Simulation summary

Formula & Functional & new Pt–N bond length in the first product [angstrom] & Mayer bond order between the newly bonded Pt and N atoms in the first product & Hirshfeld atomic charge of platinum in product 1 [e] & H-C distance (new bond, second product) [angstrom] & MBO of the newly formed H–C bond in product 2 \\
\hline
the gas-phase protolysis Pt(CH3)2(NH2)Cp + NH3 → Pt(CH3)(NH2)2Cp + CH4 & ωB97X-D3(BJ) & 2.02 & 0.86 & 0.56 & 1.10 & 1.00 \\